Calculated properties

Calculations on magnesium in an interstitial position (Mg_i) in 3C-SiC (defects of charge +2, ignoring scattering from mobile carriers) with HSE06 (partly with r²SCAN force constants) + T-matrix and Boltzmann transport (remark: the same calculation in r2SCAN missed its lab check on dopants that give free carriers; the defect's scattering is probably a little low; may not be converged in the phonon mesh) yield a lattice heat conductivity for 1 × 10¹⁷ defects per cubic centimetre at room temperature of 540 W m⁻¹ K⁻¹, a phonon thermal conductivity at room temperature and a defect density of 1 × 10¹⁸ cm⁻³ of 531 W m⁻¹ K⁻¹, a κL at room temperature with 1 × 10¹⁹ defects/cm³ of 466 W m⁻¹ K⁻¹, a κph (T = 300 K, N_def = 1 × 10²⁰ cm⁻³) of 290 W m⁻¹ K⁻¹ and a κL at room temperature with 1 × 10²¹ defects/cm³ of 136 W m⁻¹ K⁻¹.